Simulation summary

At the r²SCAN+rVV10//rev-vdW-DF2 level, the reaction CH3OH* → CH3O* + H* on Rh(111) precovered with 2.5 Me-amd per nm² (1.57 nm² cell, Me-amd: N,N'-dimethylacetamidinate) (remark: not checked against measurements; the slab's lower magnetic state isn't used) shows a ΔE_r (each adsorbed species calculated separately) of -0.20 eV. According to rev-vdW-DF2, the reaction CF3C(O)CO* → CF3CO* + CO* on Ir(100) (remark: not checked against measurements) has a ΔE_r (each adsorbed species calculated separately) of -1.57 eV. At the RPBE//rev-vdW-DF2 level, the reaction AlH2(hfac)* → AlH2* + hfac* on Al/Cu-terminated η2-CuAl(001) (axes b < c < a) (hfac: hexafluoroacetylacetonate) (remark: this method puts whole depositions too far uphill) shows a ΔE_r (each adsorbed species calculated separately) of 0.61 eV. According to r²SCAN+rVV10//rev-vdW-DF2, the reaction AlHBr2* → AlBr2* + H* on Al-terminated D023-ZrAl3(110) (remark: this method puts whole depositions too far uphill) has a ΔE_r (each adsorbed species calculated separately) of 0.20 eV. According to r²SCAN+rVV10//rev-vdW-DF2, the reaction Hf(NH3)Cp2* → HfCp2* + NH3* on Hf/N-terminated HfN(100) (remark: this method puts whole depositions too far uphill) has a ΔE_r (each adsorbed species calculated separately) of -0.06 eV. At the rev-vdW-DF2//r²SCAN+rVV10 level, the reaction GeH3CH3(g) → GeH2CH3* + H* (dissociative adsorption) at facing atoms of two dimer rows (bare Si and bare Si) on adsorbate-free Si(001)-(2×1) (slab model with a 2.36 nm² lateral cell) (remark: not checked against measurements; a state with two lone dangling bonds may have a lower, spin-polarized form) shows a reaction energy ΔE, separated reactants → product of -1.86 eV. At the r²SCAN on r²SCAN+rVV10 geometries level, the reaction B-N + CH3OH → B-OCH3 + H-N of one molecule with one B-N bond in amorphous SiBCN with 8 at.% H (Si28B24N54C8H10 model) (averaged over 3 representative bonds) (remark: the same calculation in r2SCAN+rVV10 missed its lab check on reaction energies; the glass is a bond-switching model; this glass's gap and easiest reactions may be those of defects; many such bonds gave no path; at some sites the attacked bond doesn't fully break) shows an energy of the product minus that of the free molecule plus the empty glass of 0.40 eV. According to rev-vdW-DF2, the reaction Ni(CH2CHCH2)* → Ni* + CH2CHCH2* on Ni/Si-terminated NiSi(010) (axes b < a < c) (remark: this method puts whole depositions too far uphill) has a ΔE_r (each adsorbed species calculated separately) of -0.03 eV. At the r²SCAN+rVV10//rev-vdW-DF2 level, the reaction OH* → H* + O* on Al/Cu-terminated θ-CuAl2(101) (remark: not checked against measurements) shows a ΔE_r (each adsorbed species calculated separately) of -0.76 eV. According to RPBE//rev-vdW-DF2, the reaction Si2H6* → SiH3SiH2* + H* on Si-terminated NiSi2(111) precovered with 1.7 PF3 per nm² (slab area 1.15 × 10⁻¹⁴ cm² per cell) (remark: not checked against measurements; an adsorbed state may be short-lived) has a ΔE_r (each adsorbed species calculated separately) of -0.78 eV. According to RPBE//rev-vdW-DF2, C2H2_ads → 2 CH_ads on HfSi(210) (Si termination, b < c < a) (remark: not checked against measurements) has a ΔE_r (each adsorbed species calculated separately) of -0.01 eV. According to r²SCAN+rVV10//rev-vdW-DF2, the dissociation step *CH2C(O)CHC(CH)O → *CH2C(O)CHCO + *CH on the (111) facet of Pt (remark: not checked against measurements) has a ΔE_r (each adsorbed species calculated separately) of -0.83 eV.